Computed values

Within hybrid DFT (HSE06), PtCr3N [P-4m2] (remark: doubtful: it includes the strain energy of another functional's geometry) is found to have an E_form of -0.37 eV per atom.
Within PET-MAD-S 1.6 (machine-learned potential), Ga2Al4Sb5As [Cm] is found to have an E_form of -0.28 eV per atom.
Pt3Co8 [C2/m] was studied in BEEF-vdW (remark: doubtful: it includes the strain energy of another functional's geometry), where its E_form equals -0.02 eV per atom.
Within PET-OMat-S (machine-learned potential), InPd3NiLu [R3m] is found to have an E_form of -0.60 eV per atom.
Within DFT-PBEsol, ZrSi3CGe3 [P3m1] is found to have an E_form of 0.01 eV per atom.
Within DFT-PBEsol, Pt2Hf3Mg [P4/mmm] is found to have an E_form of -0.61 eV per atom.
Within RPA@r²SCAN, NiLaO3 [Imma] is found to have an E_form of -2.36 eV per atom.
PtEuGe3 [I4mm] was studied in DFT-PBEsol, where its E_form equals -0.72 eV per atom.
AlGa2InSb4 [P-42m] was studied in DFT-PBEsol, where its E_form equals -0.09 eV per atom.
ZnCu2Re [P4/mmm] was studied in hybrid DFT (HSE06) (remark: doubtful: it includes the strain energy of another functional's geometry), where its E_form equals 0.16 eV per atom.
InAg2AuSc4 [R-3m] was studied in DFT-PBEsol, where its E_form equals -0.51 eV per atom.
Within DFT (r2SCAN), AlCr8 [I4/mmm] is found to have an E_form of 0.22 eV per atom.
PtNiTa6 [Pm-3] was studied in DFT (LDA), where its E_form equals -0.25 eV per atom.
Al4V5 [I4/mmm] was studied in PET-OMat-S (machine-learned potential), where its E_form equals -0.17 eV per atom.
Ge3Sn2S3Se7 [P3m1] was studied in rev-vdW-DF2, where its E_form equals -0.22 eV per atom.
Within OFR2, Pt7Ni4 [P-1] (remark: doubtful: it includes the strain energy of another functional's geometry) is found to have an E_form of -0.05 eV per atom.